First-principles data

AlGe9Si2 (#1), dopants on nearby sites
functional: GGA-PBEsol
remark: doubtful
pair interaction energy E_int (negative values indicate attraction): 0.208 eV

Zr2PtGe(010) (#11), slab thickness = 3.9 Å
functional: DFT-LDA
remark: doubtful: it includes the strain energy of another functional's geometry
γ_surf: 2.13 J/m^2

TiCoNiZn (#119), Ir_Co, 1 out of 8
functional: mBEEF
DOS within ~0.4 eV of EF: 0.506 states/eV per atom

TaCr2 (Fd-3m), Bi substituting for Cr, 1 in 16
functional: HSE03
DOS within ~0.4 eV of EF: 0.636 states/eV per atom

Ta3Mo4(10-11) (#166), slab thickness = 11.4 Å
functional: GGA-PBEsol
γ_surf: 3.48 J/m^2

La2RhPtZn4 (#38), neutral Va_Pt, 32-atom supercell, elemental reference states
functional: r²SCAN
formation energy: 2.18 eV

CaMnF6 (#149), La_Ca, 1 out of 6
functional: vdW-DF
M_tot per cell: 19 μ_B
largest single-site spin moment (m_max): 2.823 μ_B

K3N (P63/mcm)
functional: GGA-PBEsol
DOS within ~0.4 eV of EF: 0.835 states/eV per atom

Y3ZnGa2, (110) slab, ≈10 Å thick, Ga → Al substitution at the outermost Ga sites
functional: HSE
remark: doubtful: this k-mesh is coarse for a metal
E_vac − EF: 3.55 eV

ordered Ta0.5Nb0.5Rh3 (#123)
functional: MS1
DOS within ~0.4 eV of EF: 0.480 states/eV per atom
excess enthalpy over a mechanical mixture of Pm-3m TaRh3 and Pm-3m NbRh3: 0.277 meV per atom

Ta4Mn(110) (#87), slab thickness = 5.1 Å
functional: PBEsol+DMFT
maximum PM-phase persistent d-shell moment: 0.223 μ_B
largest equal-time local magnetic moment of any d shell: 1.848 μ_B
effective mass enhancement: 1.041

Hf2S (P63/mmc), V substituting for Hf, 1 in 16
functional: HSE12s
DOS within ~0.4 eV of EF: 0.258 states/eV per atom
spin polarisation near the Fermi level: 2.35 %
M_tot per cell: 2.717 μ_B
largest single-site spin moment (m_max): 2.441 μ_B

TaPt3S4Se4 (P3m1), Br substituting for S (site 4 of 4), 1 in 12
functional: r2SCAN+D3(BJ)
DOS within ~0.4 eV of EF: 0.190 states/eV per atom

ScTiTaO6(100) (#102), slab thickness = 7.1 Å
functional: GGA-PBEsol
E_vac − E_VBM: 7.79 eV

NbVSi(001) (#62), slab thickness = 11.8 Å
functional: GGA-PBEsol
E_vac − EF: 4.30 eV

Ba7Sb4O (#12)
functional: SevenNet-l3i5 (machine-learned potential)
lowest zone-center optical phonon frequency (negative if imaginary): -51.68 cm⁻¹

Pt3Sn2SeS9 (Cm), sheet, 2 layers
functional: rev-vdW-DF2
remark: doubtful
electron affinity (EA): 5.06 eV

GaAl2AsSb2(100) (#119), slab thickness = 10.6 Å
functional: HSE
calculated direct gap Eg,dir: 1.348 eV

NdTe3 (Cmcm)
functional: HISS
net magnetic moment μ: 0.75 μ_B/atom

CrAlF6 (#148)
functional: SevenNet-0 (machine-learned potential)
elastic stiffness constant C44: 60.50 GPa
isotropic Poisson ratio (VRH): 0.068
polycrystalline P-wave velocity: 5.515 km/s
polycrystalline transverse sound velocity: 3.756 km/s
θD^el: 527.9 K

Ni8InSn2 (#71), neutral Va_Ni (11-fold site), 33-atom supercell, elemental reference states
functional: r²SCAN
formation energy: 0.77 eV

In8P5As2Sb (Amm2), neutral In vacancy (site 2 of 4), 32-atom cell
functional: r²SCAN
mean radial shift ⟨Δr⟩ of the defect's first neighbours (negative if inward): -0.654 Å
maximum host-atom displacement: 2.369 Å

SrRh2P2 (#139), S_P, 1 out of 10
functional: HSE
DOS within ~0.4 eV of EF: 0.309 states/eV per atom

Ni4Al(001) (#87), slab thickness = 3.5 Å
functional: MVS
E_vac − EF: 4.85 eV

ScInGa2O6 (#8), N_O (next to 3 Ga), 1 out of 18
functional: SCAN+rVV10
remark: doubtful: it includes the strain energy of another functional's geometry
substitutional energy: 4.36 eV

PbZnTe2 (#160), freestanding sheet, N = 2 layers
functional: HSE06+D3
remark: doubtful
E_vac − E_VBM: 5.64 eV

BaAs3 (#12)
functional: r²SCAN
average volume per atom: 28.0 Å^3/atom

TiNb5W2Co4 (#139)
functional: PBEsol+SOC
remark: doubtful: the result may owe much to the strain of another method's geometry
largest single-site spin moment (m_max): 1.010 μ_B

Hf2SeTe3 (Pm), sheet, 1 layer
functional: r2SCAN+D3(BJ)
remark: doubtful: the average over energy may be far from the value at the Fermi level itself, and can even change the other way
DOS within ~0.2 eV of EF: 0.114 states/eV per atom

wurtzite-stannite Cu2MnSiSe4
functional: PBEsol+DMFT
maximum PM-phase persistent d-shell moment: 4.806 μ_B
largest equal-time local magnetic moment of any d shell: 4.827 μ_B

GaS (#166), Mo_Ga, 1 out of 14
functional: rVV10
substitutional energy: 2.85 eV

Ru2NiGeSi2(110) (#123), slab thickness = 4.2 Å
functional: BEEF-vdW
DOS within ~0.2 eV of EF: 0.508 states/eV per atom